Q: What does DFT-r2SCAN give for Mg5In5Ga2 (C2/m)?
A: The 4p-projected electron count per Ga site in the occupied bands is 2.3 and the DOS-weighted average of E − EF over occupied Ga 4p states is -3.33 eV.

Q: What does r2SCAN+U give for InTi2(PO4)3 (R-3c)?
A: The 5s-projected electron count per In site in the occupied bands is 1.9, the occupied In 5s band center relative to the valence band maximum is -0.91 eV, the 5p-projected electron count per In site in the occupied bands is 0.4, the occupied In 5p band center relative to the valence band maximum is -4.10 eV, the 3d-projected electron count per Ti site in the occupied bands is 1.9 and the occupied Ti 3d band center relative to the valence band maximum is -5.00 eV.

Q: What does DFT-r2SCAN give for LaGeN2 (C2/c)?
A: The 5d-projected electron count per La site in the occupied bands is 1.4, the occupied La 5d band center relative to the valence band maximum is -2.66 eV, the 4f-projected electron count per La site in the occupied bands is 0.2, the occupied La 4f band center relative to the valence band maximum is -1.80 eV, the 4s-projected electron count per Ge site in the occupied bands is 1.0 and the occupied Ge 4s band center relative to the valence band maximum is -8.27 eV.

Q: What does DFT-r2SCAN give for HfTiPdCu (P4mm)?
A: The 5d-projected electron count per Hf site in the occupied bands is 3.2, the DOS-weighted average of E − EF over occupied Hf 5d states is -1.82 eV, the 3d-projected electron count per Ti site in the occupied bands is 2.8, the DOS-weighted average of E − EF over occupied Ti 3d states is -1.49 eV, the 4d-projected electron count per Pd site in the occupied bands is 9.3 and the DOS-weighted average of E − EF over occupied Pd 4d states is -3.54 eV.